| Formula | Space group | Case | Method | Remark | Substitution energy E_sub [eV] |
|---|---|---|---|---|---|
| keithconnite (Pd20Te7) | - | point defect Ni_Pd (site 3 of 4), 1 in every 20 substituted | MACE-MPA-0 (machine-learned potential) | - | 0.63 |
| GeSiCSn | Cm | Al substituting for Ge (site 1 of 3), 1 in 6 | DFT-PBEsol | - | 0.76 |
| Yb3Cu4Si4 | C2/m, #12 | point defect Bi_Si (6-fold site), 1 in every 12 substituted | MACE-MPA-0 (machine-learned potential) | - | 0.15 |
| HgZn2Se3 | P3m1 | In substituting for Zn (site 4 of 4), 1 in 12 | DFT-PBEsol | doubtful | 0.91 |